Computed values

| crystal | system | functional | remark | enthalpy change from the free reactants at 298 K [kJ mol⁻¹] |
|---|---|---|---|---|
| the reactant complex of the gas-phase protolysis SiBr3OH + H2O → SiBr2(OH)2 + HBr | singlet | r²SCAN-D4//ωB97X-D3(BJ) | not checked against measurements | -33.5 |
| reactant complex of the gas-phase protolysis MoH2Cp2 + CH3CH2OH → MoH(CH3CH2O)Cp2 + H2 | multiplicity = 1 | PW6B95-D3(BJ)//ωB97X-D3(BJ) | not checked against measurements | -28.8 |